Computed values

A Ce-for-Hf substitution in ferroelectric orthorhombic HfO2 was studied in DD-RSH-CAM, where its distance from the Ce atom to its nearest neighbour, O (charge 0) equals 2.10 Å, its displacement of the Ce atom from the lattice site (charge 0) equals 0.10 Å, its distance from the Ce atom to its nearest neighbour, O (charge -1) equals 2.19 Å and its displacement of the Ce atom from the lattice site (charge -1) equals 0.13 Å.